Calculated properties

ordered PbZr0.5Ti0.5O3 (R3m) was studied in SCAN (remark: doubtful: it includes the strain energy of another functional's geometry), where its ΔE relative to Pmm2 equals -2.51 meV/atom.